First-principles data

| compound | symmetry | system | theory | remark | result |
|---|---|---|---|---|---|
| amorphous In-Ga-Zn oxide (In:Ga:Zn = 5:1:6) | - | O atom (bonded to 1 In, 1 Ga and 2 Zn; to 1 In and 3 Zn without the defect; 3.45 Å from the defect) at an O vacancy holding two H (charge 0; as two H on metals; the missing O was bonded to 4 Zn; nearest metals Zn at 1.9 Å, Zn at 1.9 Å, Zn at 1.9 Å, Zn at 2.2 Å and Ga at 3.5 Å) | r2SCAN | such values missed their lab check; a learned potential made the glass | NQCC C_Q for ¹⁷O 2.46 MHz; electric field gradient asymmetry parameter 0.63 |
| gaseous SbEt3 | - | name: triethylantimony | G0W0@ωB97X-D3(BJ)//ωB97X-D3(BJ) | not checked against measurements | binding energy of occupied level 8 counted down from the HOMO, degenerate levels counted once 14.4 eV; binding energy of occupied level 9 counted down from the HOMO, degenerate levels counted once 14.9 eV; binding energy of occupied level 10 counted down from the HOMO, degenerate levels counted once 15.5 eV; binding energy of occupied level 11 counted down from the HOMO, degenerate levels counted once 16.4 eV; binding energy of occupied level 12 counted down from the HOMO, degenerate levels counted once 20.0 eV; binding energy of occupied level 13 counted down from the HOMO, degenerate levels counted once 20.5 eV |
| a shorted capacitor of polar (Pca21) Hf0.5Zr0.5O2 (111) between Ru(0001) electrodes | - | 6 cation planes thick, ordered alloy, hcp Ru strained to fit the film, abrupt single-domain model, polarization counted from cubic fluorite, with Ta in place of the metal of the electrode's first plane at its top interface, polarized toward the top interface | HSE06 band edges on the r2SCAN+rVV10 line-up | this method missed its lab check; the film became distorted at an interface | electron barrier height for polarization directed away from the interface 2.17 eV; electron injection barrier at the electrode to which the polarization points 1.63 eV; hole Schottky barrier height with polarization pointing away from the interface 3.58 eV; depth of the valence-band maximum below the electrode Fermi level (P toward the interface) 4.12 eV |
| HCO(a) → CO(a) + H(a) on the Al-terminated (10-11) face of Ni₂Al₃ | - | - | r2SCAN+rVV10//rev-vdW-DF2 | the same calculation in rev-vdW-DF2 missed its lab check; a much lower path may exist | activation energy from the adsorbed reactant 1.91 eV |
| amorphous InGaO_x (In/Ga = 1/1) | - | O atom (bonded to 2 In and 1 Ga at 1.83 to 2.13 Å), defect-free, quenched sample 6 | r2SCAN | such values missed their lab check; a learned potential made the glass | NQCC C_Q for ¹⁷O 4.26 MHz; electric field gradient asymmetry parameter 0.42 |
| c-In₂O₃ | - | substitutional rhodium on the indium site (Rh_In), charge +2, spin 1, on the In site with 6 O at a mean 2.18 Å, about Ci symmetry, nucleus: In with 6 O at 2.10 to 2.39 Å, 3.37 Å from the atom with the most spin, mean of 2 alike | HSE06 | - | ¹¹⁵In nuclear quadrupole coupling constant -167 MHz; asymmetry parameter η 0.40; Voronoi atomic spin population ρ 0.005 electrons; site-projected net spin of p character (PAW sphere) 0.002 electrons; N_d↑ − N_d↓ in the atom's PAW sphere 0.004 electrons |
| c-Si | - | selenium substitutional paired with a zinc substitutional (Se_Si–Zn_Si), in its lowest form at each charge | DD-r2SCAN | - | lowest eigenvalue of the elastic dipole tensor in charge state +1, with the Fermi level at the VBM (positive for lattice expansion) -0.4 eV; median eigenvalue of P_ij for q = +1 and E_F = E_v (positive = lattice expansion) 6.2 eV; largest principal value of the elastic dipole tensor in charge state +1 with the Fermi level at the VBM (positive for lattice expansion) 6.7 eV |
| (001)-oriented tetragonal P4mm BaTiO₃ sandwiched between SrO-terminated SrRuO₃(001) (bottom) and Pt(001) (top), with the electrodes shorted | - | 17 cation planes thick, ending in TiO2, cubic perovskite SrRuO3 and fcc Pt strained to fit the film, abrupt single-domain model, polarized away from the top interface | RPBE on r2SCAN+rVV10 geometries | not checked against measurements; sensitive to spin; a band edge is near the Fermi level in r2SCAN+rVV10, so carriers may spill into the film | out-of-plane electric field in the film (negative when opposite to the polarization) -0.8 MV/cm |
| β-Ga₂O₃ | - | substitutional indium on the gallium site paired with substitutional zinc on the gallium site (In_Ga–Zn_Ga), charge 0, spin 1/2, on the Ga site with 4 O at a mean 1.84 Å and the Ga site with 6 O at a mean 2.00 Å, about Cs symmetry | r2SCAN on HSE06 geometries | - | spin population summed over all Ga atoms -0.02 electrons; spin population summed over all In atoms 0.00 electrons; spin population summed over all O atoms 0.98 electrons; spin population summed over all Zn atoms 0.04 electrons |
| hydroxylated α-Al2O3(0001), with 15.3 bridging OH per nm² | - | band of the O-H stretch of hydrogen-bonded OH bonded to two Al (the 3rd highest in wavenumber of 4 such; one mode per cell) at the reacting site after the step O-H* + (O)2HfCl2* → (O)3HfCl* + HCl (earlier: HfCl4 binds at O-H and loses Cl as HCl, then the grafted group loses Cl as HCl to another O-H), 1.4 nm² cell | r2SCAN+rVV10 | the product may have lower forms | d_avg of the bonds involved in the stretching mode 0.962 Å; interatomic force constant along the bond axis, from the Cartesian Hessian 47.7 eV/Å²; H-bond length d(H···O) 2.00 Å |
| combined attack of HF and H₃O⁺ on a VO(OH)₂-OVO(OH)₂ cluster representing V₂O₅ with V–O bond rupture in aqueous medium | - | 3 further explicit waters, etchant at 1 mol/L, its parts already together, a path on which the metal first binds the new group | PBE0-D3(BJ)/SMD//B3LYP-D4 | this method missed its lab check; the metal has fewer neighbors than in many solids, so may react far more easily than its film; the metal may hold too few waters; ωB97M-V's barriers on metals are below measured ones; forms with a further bridge, which can be much lower, were left out | Gibbs free energy of activation ΔG‡ at 25 °C for the greatest climb from the reactants or any previously reached minimum 55.7 kJ mol⁻¹; decadic logarithm of the Eyring–Polanyi rate per bond in s⁻¹ at 25 °C with the pre-formed etchant complex at 1 mol dm⁻³ 3.0 |
| gaseous Ga(allyl)Me | - | name: (allyl)(methyl)gallium | binary-encounter-Bethe (BEB) theory on G0W0 levels//ωB97X-D3(BJ) | not checked against measurements | σ_ion (total, electron impact, 8 eV) 0.165 Å²; σ_ion (total, electron impact, 10 eV) 0.715 Å²; σ_ion (total, electron impact, 12 eV) 1.49 Å²; σ_ion (total, electron impact, 15 eV) 3.16 Å²; σ_ion (total, electron impact, 20 eV) 6.55 Å²; σ_ion (total, electron impact, 30 eV) 11.2 Å² |
| TiSi | #62 | helium trapped by the silicon vacancy, He next to 3 Ti | r2SCAN | rough, from a coarse k-mesh | defect relaxation volume -0.7 Å³ |
| gas-phase dissociative electron attachment e⁻ + MnCp(CO)2(CNMe) → MnCp(CO)(CNMe)⁻ + CO | - | CNMe: methyl isocyanide | ωB97M-V//ωB97X-D3(BJ) | not checked against measurements; the double hybrid and the other functionals disagree; spin-contaminated | thermodynamic threshold energy at 0 K 0.86 eV |
| α-cristobalite SiO₂(101) with 4.9 single Si-OH groups per nm² | - | reaction O-SiMe2Cl* + O3 → O-SiMeCl(OOOMe)* (oxidant's insertion; following O-H* + SiMe2Cl2 → O-SiMe2Cl* + HCl; the grafted Si is bonded to one O of the surface), 1.63 nm² cell | transition-state theory on HSE06-D3(BJ)//r2SCAN+rVV10 | not checked against measurements; one determinant describes ozone poorly | log10 of the gas-surface reaction rate in s⁻¹ per free site at a reactant gas pressure of 1 Torr and 100 °C -14.5; log10 of the gas-surface reaction rate in s⁻¹ per free site at a reactant gas pressure of 1 Torr and 200 °C -11.2; log10 of the gas-surface reaction rate in s⁻¹ per free site at a reactant gas pressure of 1 Torr and 300 °C -9.0; log10 of the gas-surface reaction rate in s⁻¹ per free site at a reactant gas pressure of 1 Torr and 400 °C -7.4 |
| wurtzite-structure CdS (P6₃mc) with an Ga concentration of 1.2×10²¹ cm⁻³, i.e. 6.25% of the Cd replaced | - | periodic array of neutral dopants, at the undoped r2SCAN+rVV10 lattice | r2SCAN | not checked against measurements | change in the Fermi level's height above the CBM on including SOC (rigid bands of the undoped host filled with as many electrons) -0.002 eV |
| additional lanthanum atom in the amorphous Ti₄₇N₃₃O₂₀ matrix | - | relaxed from the largest voids, mean over sites | r2SCAN | not checked against measurements; a learned potential made the glass; the glass settled further at some sites | solution energy relative to bulk La -1.08 eV |
| amorphous InZnO_x (In/Zn = 1/2) | - | O atom (bonded to 2 In and 2 Zn; 3.11 Å from the defect) at an O vacancy (charge +2; the missing O was bonded to 2 In and 1 Zn; nearest metals In at 2.1 Å, Zn at 2.2 Å, In at 2.3 Å, Zn at 2.6 Å and Zn at 3.2 Å) | r2SCAN | such values missed their lab check; a learned potential made the glass | NQCC C_Q for ¹⁷O -3.16 MHz; electric field gradient asymmetry parameter 0.81 |
| rhombohedral LaAlO₃ | #167 | substitutional hafnium on the aluminum site paired with a vacancy on the oxygen sublattice (Hf_Al–V_O), in its lowest form at each charge | r2SCAN | rough, as the host's stress is far from linear; not checked against measurements | relaxation volume ΔV_rel of the +1 charge state, Fermi energy at the valence band edge 12.2 Å³; relaxation volume of the defect with charge +1, electron chemical potential at the CBM 11.3 Å³; dΔE_f/dε for (001) in-plane biaxial strain (positive in tension), q = +1, ε_F = 0 at the VBM -243 meV/%; rate of change of the formation energy with uniaxial-stress tensile strain along [100], q = +1, Fermi energy at the valence band edge, lowest value over orientations -85 meV/%; max ∂E_form/∂ε for [100] uniaxial stress, tension positive, maximum taken over orientations, charge state q = +1, ε_F = VBM -37 meV/% |
| surface step HCl_ads → Cl_ads + H_ads on tetragonal WSi₂(112) (Si-terminated) with 8.0 Cl per nm² preadsorbed | - | 1.24 nm² cell | harmonic transition-state theory on RPBE//rev-vdW-DF2 | the surface itself rearranges; the layer rearranges into a lower form than its reference; the layer has a lower arrangement that the search missed; counts from the reactant's rearranged layer; may include a further rebuilding of the surface; the reactant is unbound in this method, so this means little | base-10 logarithm of the forward reaction rate constant in s⁻¹ at 200 °C 2.2; base-10 logarithm of the forward reaction rate constant in s⁻¹ at 300 °C 3.8; base-10 logarithm of the forward reaction rate constant in s⁻¹ at 400 °C 4.9 |
| carbon-doped t-Hf₀.₅Zr₀.₅O₂ (P42/nmc), anion-site dopant fraction 3.12%, compensating oxygen-vacancy fraction 3.12% of O sites | - | stress-free, one quasi-random Hf16Zr16C2O60 cell | LDA | not checked against measurements | ε_∞ (mean) 5.71 |
| amorphous InGaO_x (In/Ga = 1/5) | - | O atom (bonded to 1 In and 2 Ga; 2.77 Å from the defect) at an O vacancy (charge 0; the missing O was bonded to 3 Ga; nearest metals Ga at 1.4 Å, Ga at 1.6 Å, Ga at 2.8 Å, Ga at 3.2 Å and Ga at 3.4 Å) | HSE06 on r2SCAN geometries | such values missed their lab check; a learned potential made the glass | NQCC C_Q for ¹⁷O 5.02 MHz |
| solid Er(C5H4SiMe3)3 (C5H4SiMe3 has SMILES C[Si](C)(C)c1cc[cH-]c1) | - | molecular crystal, space group Pbca, 8 formula units per primitive cell, an ordered model of a disordered crystal | rev-vdW-DF2 | this method missed its lab check on differences between like compounds; this functional's sublimation energies depend on the pseudopotentials | energy of sublimation in the static-lattice approximation 156.7 kJ mol⁻¹; subl. enthalpy (298 K, ΔE_static − 2RT approximation) 151.7 kJ mol⁻¹; static sublimation energy without molecular relaxation 165.2 kJ mol⁻¹; molecular relaxation energy (gas-phase minimum minus isolated molecule at its crystal geometry) -8.5 kJ mol⁻¹ |
| m-HfO₂ | - | substitutional lead on the hafnium site (Pb_Hf), charge -1, spin 1/2, about C1 symmetry, nucleus: O with 3 Hf at 2.12 to 2.19 Å and 1 Pb at 2.30 Å, 2.3 Å from the atom with the most spin | HSE06 | this charge is never the stable one | site-projected net spin of p character (PAW sphere) 0.084 electrons |